First-principles data

Crystal; Symmetry; Theory; Remark; Energy of mixing ΔE_mix (reference states: ZnCd3O4 and Ca3ZnO4, both in space group P-43m) [meV per atom]
ordered CaZn0.5Cd0.5O2; P-42m, tetragonal; vdW-DF2; doubtful: the cell and its end members may not have kept one structure; -24.47